Calculated properties

Task: estimate the r2SCAN+rVV10 with HSE06 band edges result for a B-for-Bi substitution (BBi) in BiSbTe3 in P2/m, no. 10 (ordered alloy) (remark: a further charge may be stable; this method missed its lab check).
Answer: stable dopant charge state q (the only one) 0.00 e